Computed values

PBEsol gives C2NNbTa5 [P1] (remark: doubtful: it includes the strain energy of another functional's geometry) an energy of mixing from Ta5NbN3 and Ta5NbC3 in the Cm structure of -14.72 meV/atom.